Within DFT (PBE), ScGa (Pm-3m) is found to have a density of states within about 0.2 eV of the Fermi energy of 0.470 states/eV per atom, an average band velocity magnitude at E_F of 4.039 10⁵ m/s, a shear modulus (VRH average) of 31.32 GPa, a Young's modulus (Voigt–Reuss–Hill average) of 82.70 GPa, a single-crystal elastic constant C11 of 89.41 GPa and a single-crystal elastic constant C12 of 70.17 GPa. BaSrHfSnO6 (P4/nmm) was studied in DFT (PBE), where its directional harmonic mean hole mass ⟨1/m_h*⟩⁻¹ equals 1.266 m0. ordered HgCl0.5I0.5 (I4mm) (uniaxial [110] strain of +2%) was studied in rev-vdW-DF2, where its calculated lowest direct band-gap energy E_dir equals 2.292 eV. Experimentally, Si (Fd-3m) has a highest zone-centre phonon of 520 cm⁻¹ (Raman scattering). diamond cubic silicon (Fd-3m) was studied in r2SCAN meta-GGA (remark: without LO-TO splitting), where its ω_max(Γ) equals 516 1/cm. Within DFT (PBE), CsMn2B2 (I4/mmm) is found to have a ΔE_f of 0.18 eV per atom. Within SevenNet-0 (machine-learned potential), Rb2CdSeSO6 (R-3m) is found to have a ΔE_f of -1.43 eV per atom. α-HGaO2 (Pnma) was studied in DFT (PBE) (remark: doubtful), where its directional harmonic mean hole mass ⟨1/m_h*⟩⁻¹ equals 2.758 m0. Within DFT (PBEsol), CdMnSSe (Cm) is found to have a magnetization M of 0.00 μ_B/atom.